Computed values

| Compound | System | Method | Remark | Energy of the +2/0 charge transition level above the valence-band maximum of germanium [eV] |
|---|---|---|---|---|
| regular germanium-germanium bond close to the Ge(001)/nitrided GeO2 interface | 1.1 Å into the Ge from interface 2, at a site bonded to 3 Ge + 1 N | HISS | one site in one model; one charge is only metastable; the same calculation in HSE06 missed its lab check | -0.53 |